formula & symmetry & functional & lattice constant a [angstrom] & length of lattice vector c [angstrom] & crystal density [g/cm3] & mean nearest-neighbour distance [angstrom] \\
\hline
Zr4Mo2BN & P-3m1 & PBE & 3.248 & 14.43 & 7.323 & 2.479 \\
CeYCo6B4 & P6/mmm, no. 191 & PBEsol & 4.956 & 5.980 & 8.171 & 2.201 \\